Calculations on the reaction SiH* → H* + Si* on Si-terminated Mo3Si(110) precovered with 8.9 C per nm² (1.35 nm² cell) with RPBE//rev-vdW-DF2 (remark: the surface itself rearranges; the layer rearranges into a higher form than its reference, and a lower one may exist; an adsorbed atom has sunk below the surface; an adsorbed state may be short-lived; the barrier may be far too high, as the path may not begin at the reactant's lowest pose; may include a further rebuilding of the surface) yield a reverse barrier referenced to the products adsorbed separately of 1.13 eV.

Calculations on the decomposition of surface-bound Si$_{2}$H$_{6}$ to surface-bound SiH$_{3}$SiH$_{2}$ and H on Mo(321) with 7.2 coadsorbed Cl atoms per nm² (surface cell area 1.11 nm²) with optB88-vdW//rev-vdW-DF2 (remark: the same calculation in rev-vdW-DF2 missed its lab check on clean surfaces' barriers; the layer rearranges into a higher form than its reference, and a lower one may exist; an adsorbate has partly split; an adsorbed state may be short-lived) yield a reverse barrier referenced to the products adsorbed separately of 1.41 eV.